SevenNet-l3i5 (machine-learned potential) predicts that tetragonal RbCs2I3 (space group I4/mmm) has a lowest optical phonon at the zone centre (negative if imaginary) of 11.71 cm⁻¹.
In the lab, unstrained MgO (phase not stated) shows an electronic permittivity of 2.95 (optical frequencies). GGA-PBEsol gives B4 MgO (-0.8% uniaxial strain along [11-20]) a lowest optical phonon at the zone centre (negative if imaginary) of 187.2 cm⁻¹ and a mean electronic relative permittivity of 3.008.
PBE+D3(BJ) predicts that orthorhombic ordered W0.5Mo0.5Se2 (space group Pmma) (+0.5% biaxial strain in the (001) plane) has a lowest optical phonon at the zone centre (negative if imaginary) of 26.54 cm⁻¹.
GGA-PBEsol gives Ga3Te4 (space group Fd-3m) a lowest optical phonon at the zone centre (negative if imaginary) of 14.65 cm⁻¹.
GGA-PBEsol gives cubic WO3 (space group Pm-3m) (+1% biaxial strain in the (001) plane) (remark: doubtful) a lowest optical phonon at the zone centre (negative if imaginary) of -341.1 cm⁻¹.
GGA-PBE predicts that cubic SnCsBr3 has a lowest optical phonon at the zone centre (negative if imaginary) of -32.32 cm⁻¹.
r²SCAN gives NiAs-type MnSe (space group P63/mmc) (+1% uniaxial strain along [1-100]) (remark: doubtful: the differences between the cells may be largely numerical noise or rounding) a lowest optical phonon at the zone centre (negative if imaginary) of 64.96 cm⁻¹.
GFN1-xTB (tight binding) gives orthorhombic Ga5NP3As (space group Imm2) a lowest optical phonon at the zone centre (negative if imaginary) of 58.03 cm⁻¹.
PET-OMAD-S (machine-learned potential) gives a nanosheet of MoS2 (-0.8% uniaxial strain in its plane, at right angles to a shortest lattice vector) a lowest optical phonon at the zone centre (negative if imaginary) of 265.0 cm⁻¹.
GGA-PBE predicts that trigonal Bi2Ag3SbS6 (space group P-3m1) has a lowest optical phonon at the zone centre (negative if imaginary) of -75.07 cm⁻¹.
DFT-LDA predicts that Al2AsSb (space group P3m1) (+2% uniaxial strain along [1-100], other dimensions held) has a lowest optical phonon at the zone centre (negative if imaginary) of 40.88 cm⁻¹.
GGA-PBE predicts that monoclinic ordered Si0.5Ge0.5 (space group P21/m) (-2.4% biaxial strain in the (001) plane) has a lowest optical phonon at the zone centre (negative if imaginary) of 74.74 cm⁻¹.
PET-OMat-S (machine-learned potential) predicts that ThZn2 (space group P6/mmm) has a lowest optical phonon at the zone centre (negative if imaginary) of 101.0 cm⁻¹.
DFT-LDA gives orthorhombic ordered Cd0.8Hg0.2Se (space group Imm2) a lowest optical phonon at the zone centre (negative if imaginary) of 20.80 cm⁻¹.
MACE-MPA-0 (machine-learned potential) predicts that monoclinic Ga2BaO4 (space group Cc) has a lowest optical phonon at the zone centre (negative if imaginary) of 33.77 cm⁻¹.
MACE-MPA-0 (machine-learned potential) predicts that rhombohedral FeLu2CaO6 (space group R-3) has a lowest optical phonon at the zone centre (negative if imaginary) of 123.6 cm⁻¹.
SevenNet-l3i5 (machine-learned potential) predicts that hexagonal Na2SeO (space group P63mc) has a lowest optical phonon at the zone centre (negative if imaginary) of -36.05 cm⁻¹.
MACE-MPA-0 (machine-learned potential) predicts that tetragonal BiPbSbTe4 (space group I-4m2) has a lowest optical phonon at the zone centre (negative if imaginary) of -113.2 cm⁻¹.
r²SCAN predicts that tetragonal CuO (space group P42/mmc) (+4.5% shear strain between [110] and [001]) has a lowest optical phonon at the zone centre (negative if imaginary) of 177.1 cm⁻¹.
revPBE predicts that hexagonal Zn2PI (space group P-6m2) (at 0.5 GPa) has a lowest optical phonon at the zone centre (negative if imaginary) of 35.70 cm⁻¹.
PBE+D3(BJ) predicts that 1T-PtSe2 (-2.25% biaxial strain in the (0001) plane, other dimensions held) has a lowest optical phonon at the zone centre (negative if imaginary) of 166.3 cm⁻¹.
GGA-PBE predicts that InAlPSb (space group Pmm2) (-1% biaxial strain in the (001) plane) has a lowest optical phonon at the zone centre (negative if imaginary) of 64.36 cm⁻¹.
PBE+D3(BJ) gives beta-GaSe (space group P63/mmc) (+0.8% biaxial strain in the (0001) plane) a lowest optical phonon at the zone centre (negative if imaginary) of 18.24 cm⁻¹.
Buckingham (force field) predicts that rutile TiO2 (+1.5% biaxial strain in the (001) plane, other dimensions held) has a lowest optical phonon at the zone centre (negative if imaginary) of 169.2 cm⁻¹.
GGA-PBE predicts that monoclinic ordered Mg0.75Zn0.25O (space group Cm) has a lowest optical phonon at the zone centre (negative if imaginary) of 128.0 cm⁻¹, a mean electronic relative permittivity of 3.315 and a long-wavelength refractive index (mean over directions) of 1.821.
GGA-PBE gives tetragonal Al3AuLa (space group I4mm) a lowest optical phonon at the zone centre (negative if imaginary) of 78.66 cm⁻¹.
PW91 predicts that cassiterite (SnO2) (+1.5% uniaxial strain along [100]) has a lowest optical phonon at the zone centre (negative if imaginary) of 114.7 cm⁻¹.
GGA-PBE predicts that 2H-NbLiS2 (at 8 GPa) has a lowest optical phonon at the zone centre (negative if imaginary) of 74.33 cm⁻¹, a mean electronic relative permittivity of 12.28 and a long-wavelength refractive index (mean over directions) of 3.504.
PET-OMAD-S (machine-learned potential) gives Sc5AlN6 (space group P-6m2) a lowest optical phonon at the zone centre (negative if imaginary) of 138.4 cm⁻¹.
SevenNet-l3i5 (machine-learned potential) gives hexagonal Ba2CsPCl2 (space group P-6m2) a lowest optical phonon at the zone centre (negative if imaginary) of 28.89 cm⁻¹.
PET-OMat-S+D3(BJ) (machine-learned potential) predicts that Sc3In2N5 (space group I4/mmm) has a lowest optical phonon at the zone centre (negative if imaginary) of 95.36 cm⁻¹.
DFT-LDA predicts that hexagonal AlBNAs (space group P-6m2) has a lowest optical phonon at the zone centre (negative if imaginary) of -67.38 cm⁻¹.